* bismuth nickel oxide (BiNiO3) (R3c), [0001] axis strained uniaxially by -1%: PBEsol energy relative to the unstrained cell 0.522 meV/atom, uniaxial stress, positive in tension -1.041 GPa
* SiCl2F3I (Cmce), pressurized to 0.5 GPa: vdW-DF2 hole mass (harmonic mean over directions) 1.310 m_e
* calcium astatide (CaAt2) (P-3m1), biaxial ε∥ = +3%, (0001) plane: PET-MAD-S 1.6+D3(BJ) (machine-learned potential) energy relative to the unstrained cell 5.473 meV/atom, mean in-plane stress, positive in tension 0.664 GPa
* SrMnSb2 (P4/nmm): LAK net magnetic moment 0.00 μB/atom